Relaxed structures from a DFT study of a free-standing (110) film of 8 cation layers cut from monoclinic (P21/c) HfO2; with 1 × (3 O replaced by 2 N) on each face per 38 Å² cell

They can include metastable forms, forms that only their symmetry keeps from distorting, and reference structures, such as a clean host or a free molecule. Many lattices were held, and may come from another functional. Learned potentials proposed many of the starting structures, and made any amorphous part.

A film (16 Hf, 4 N and 26 O atoms), relaxed in r2SCAN+rVV10:
46
Lattice="5.2489 0 0 -0.8223 7.2154 0 0 0 27.1" pbc="T T F"
O 0.736 2.051 7.013
O 3.429 2.092 7.044
N -0.5 5.785 7.321
Hf 4.73 3.698 7.44
Hf 4.803 0.475 7.556
O 1.175 4.037 8.501
Hf 2.071 2.164 8.648
O 3.261 0.257 8.964
O 3.768 3.449 9.136
Hf 0.912 5.993 9.073
N 0.658 0.598 9.222
O -0.305 5.47 10.667
O 2.314 5.557 10.657
Hf 4.55 0.045 10.846
O 1.954 2.616 10.76
Hf 3.624 3.828 11.14
O 4.504 2.003 11.408
O 1.019 0.282 12.09
Hf 1.101 5.707 12.434
Hf 1.032 2.275 12.547
O 2.856 6.875 12.695
O -0.199 4.044 12.797
O 2.42 3.991 12.894
O 2.335 1.826 14.206
O 4.954 1.772 14.304
O 1.077 6.157 14.405
Hf 3.723 3.542 14.554
Hf 3.655 0.11 14.666
O 3.737 5.534 15.01
O 0.252 3.813 15.693
Hf 1.132 1.988 15.96
O 2.803 3.199 16.34
Hf 0.207 5.771 16.254
O 2.442 0.258 16.443
O 5.062 0.345 16.433
N 4.099 5.217 17.878
O 0.989 2.365 17.965
Hf 3.022 7.037 18.027
O 1.497 5.557 18.137
Hf 2.686 3.651 18.453
O 3.582 1.777 18.599
Hf -0.046 5.339 19.544
Hf 0.027 2.116 19.661
N 0.007 0.029 19.779
O 1.328 3.721 20.056
O 4.021 3.763 20.087

A film (16 Hf, 4 N and 26 O atoms), relaxed in r2SCAN+rVV10:
46
Lattice="5.2489 0 0 -0.8223 7.2154 0 0 0 27.1" pbc="T T F"
O 0.439 2.088 6.985
O 4.008 5.787 6.979
O 3.187 2.069 7.087
Hf 4.47 3.816 7.37
Hf 4.558 0.501 7.537
N 0.985 4.26 8.256
Hf 1.814 2.321 8.596
O 3.224 0.331 9.107
N 0.591 0.503 9.107
O 3.607 3.531 9.117
Hf 0.982 5.992 9.252
O -0.34 5.466 10.746
O 2.305 5.574 10.737
Hf 4.535 0.07 10.845
O 1.83 2.705 10.751
Hf 3.581 3.817 11.138
O 4.457 2.012 11.421
O 1.045 0.317 12.056
Hf 1.067 5.72 12.503
Hf 1.007 2.296 12.572
O 2.856 6.879 12.736
O -0.228 4.045 12.842
O 2.396 3.996 12.915
O 2.317 1.842 14.232
O 4.94 1.778 14.33
O 1.03 6.199 14.441
Hf 3.705 3.554 14.578
Hf 3.64 0.127 14.694
O 3.698 5.54 15.058
O 0.239 3.829 15.716
Hf 1.116 1.999 15.991
Hf 0.18 5.781 16.299
O 2.791 3.199 16.375
O 2.42 0.27 16.479
O 5.04 0.359 16.467
N 4.076 5.228 17.914
O 0.962 2.383 17.994
Hf 2.999 7.05 18.058
O 1.473 5.566 18.168
Hf 2.665 3.66 18.484
O 3.556 1.785 18.642
Hf -0.067 5.35 19.58
Hf 0.007 2.127 19.694
N 5.24 0.041 19.813
O 1.308 3.732 20.091
O 4.001 3.775 20.121
